Task: estimate the HSE result for a Ga vacancy near the interface of an Al2SiO5 layer on a GaN(0001) substrate (0.8 Å into GaN from interface 1, Ga-polarity (0001) face of GaN touching Al2SiO5, 3 bonds to N and 1 to O) (remark: one site in one model; this method missed its lab check).
Answer: vertical level above valence band of GaN (charge -2 to -3) 3.35 eV, relaxation energy after the vertical transition (charge -2 to -3) 0.77 eV, vertical level above valence band of GaN (charge -3 to -2) 1.92 eV, relaxation energy after the vertical transition (charge -3 to -2) 0.66 eV and mass-weighted displacement ΔQ between the charge states (-2/-3) 1.9 amu^½ Å

Q: What does HSE give for a near-interface Ga vacancy, SiO2 on the polar faces of GaN (0.6 Å into GaN from interface 1, Ga-polarity (0001) face of GaN touching SiO2, 3 bonds to N and 1 to O) (remark: one site in one model; a metastable level; includes a wider rearrangement of the stack; the carrier is trapped on other atoms nearby; not converged with the cell's size; this method missed its lab check; includes rebonding)?
A: The vertical level above valence band of GaN (charge +2 to +3) is -0.03 eV, the relaxation energy after the vertical transition (charge +2 to +3) is 1.46 eV and the mass-weighted displacement ΔQ between the charge states (+3/+2) is 7.8 amu^½ Å.

Q: What does HSE give for interstitial H near the interface of Si3N4 on the polar faces of GaN (2.3 Å inside GaN from interface 1, where its (0001) Ga face meets Si3N4, bonds to 1 N in charge state +1 and to 2 Ga in charge state -1) (remark: one site in one model; a metastable level; this method missed its lab check)?
A: The vertical level above valence band of GaN (charge 0 to -1) is 2.94 eV, the relaxation energy after the vertical transition (charge 0 to -1) is 1.05 eV, the vertical level above valence band of GaN (charge -1 to 0) is 1.03 eV, the relaxation energy after the vertical transition (charge -1 to 0) is 0.85 eV and the mass-weighted displacement ΔQ between the charge states (0/-1) is 2.1 amu^½ Å.

Q: What does HSE give for Ga vacancy (V_Ga) near the heterojunction of pseudomorphic Al0.25Ga0.75N with GaN(0001) (GaN (000-1) N-face against Al0.25Ga0.75N, interface 2, 1.6 Å into GaN, site bonded to 4 N) (remark: one site in one model; this method missed its lab check)?
A: The vertical level above valence band of GaN (charge 0 to -1) is 1.91 eV, the relaxation energy after the vertical transition (charge 0 to -1) is 0.58 eV, the vertical level above valence band of GaN (charge -1 to 0) is 0.86 eV, the relaxation energy after the vertical transition (charge -1 to 0) is 0.47 eV and the mass-weighted displacement ΔQ between the charge states (0/-1) is 1.7 amu^½ Å.